Calculated properties

Within PBE0-D3(BJ)//ωB97X-D3(BJ), the gas-phase dissociative electron attachment e⁻ + SbH2(OtBu) → SbH2 + OtBu⁻ (remark: not checked against measurements) is found to have a thermodynamic threshold energy at 0 K of 0.92 eV.
Within CCSD(T)//ωB97X-D3(BJ), the gas-phase dissociative electron attachment e⁻ + ZrF4(NH3) → ZrF4⁻ + NH3 (remark: not checked against measurements) is found to have a thermodynamic threshold energy at 0 K of 0.42 eV.
Within ωB97M-V//ωB97X-D3(BJ), the gas-phase dissociative electron attachment e⁻ + Cr(CO)5(N2) → Cr(CO)5⁻ + N2 (remark: not checked against measurements) is found to have a thermodynamic threshold energy at 0 K of -1.09 eV.
the gas-phase dissociative electron attachment e⁻ + SeMe(NHtBu) → Se(NHtBu) + CH3⁻ was studied in CCSD(T)//ωB97X-D3(BJ) (remark: not checked against measurements), where its thermodynamic threshold energy at 0 K equals 2.24 eV.
Within B2GP-PLYP-D3(BJ)//ωB97X-D3(BJ), the gas-phase dissociative ionization e⁻ + Hf(OMe)4(PMe3) → Hf(OMe)4⁺ + PMe3 + 2 e⁻ (remark: not checked against measurements) is found to have a thermodynamic threshold energy at 0 K of 9.77 eV.
Within B2GP-PLYP-D3(BJ)//ωB97X-D3(BJ), the process e⁻ + Co(CF3)(CO)3 → Co(CF3)(CO)2⁻ + CO (DEA, gas phase) (remark: not checked against measurements; the double hybrid and the other functionals disagree; a ground state's spin is unsure; spin-contaminated) is found to have a thermodynamic threshold energy at 0 K of 0.61 eV.
Within r²SCAN-D4//ωB97X-D3(BJ), the gas-phase dissociative ionization e⁻ + TeCl(NHtBu) → TeCl⁺ + NHtBu + 2 e⁻ (remark: not checked against measurements) is found to have a thermodynamic threshold energy at 0 K of 10.88 eV.
the gas-phase dissociative ionization e⁻ + GeF(hmds) → Ge(hmds)⁺ + F + 2 e⁻ (hmds: bis(trimethylsilyl)amido) was studied in PBE0-D3(BJ)//ωB97X-D3(BJ) (remark: not checked against measurements), where its thermodynamic threshold energy at 0 K equals 11.05 eV.